Task: estimate the HSE06 ΔSCF on r²SCAN+rVV10 geometries result for a surface F atom (bonded to 2 Hf; 1.6 Å below the adsorbate-free surface's top heavy atom) beside reacted F2 (split into 2 × F (on Hf)) on amorphous HfO2 bearing 6.7 fluorine atoms per square nanometer (adsorbed at an areal density of 0.84/nm²) (remark: its lab check passed, but had no case like this; one small patch, and a learned potential made the glass; the surface is metastable, as it has a lower form; other products may be lower).
Answer: EB(F 1s) (adsorbate-free surface E_vac = 0, calibrated to one experimental line) 690.63 eV

Q: What does PBEsol ΔSCF on r²SCAN+rVV10 geometries give for a C atom (in C11H20O2; bonded to 3 H and C; one of 6 alike) of reacted 2,2,6,6-tetramethyl-3,5-heptanedione (enol) (turned into C12H23O2 (with CH3 from the slab, on Si)) on non-crystalline SiO2 carrying 4.1 Si-CH3 terminations per nm² of surface (adsorbed at an areal density of 0.34/nm²) (remark: not checked against measurements; one small patch, and a learned potential made the glass; other products may be lower)?
A: The core-level C 1s binding-energy shift (relative to C bonded to 3 H and C in gaseous Hthd, a mean over 6 such atoms) is -1.12 eV.